Calculated properties

CsTlO2 (space group R-3m), -2.25% biaxial strain in the (0001) plane, other dimensions held by PBEsol (remark: without LO-TO splitting) → ω_max(Γ) 426 1/cm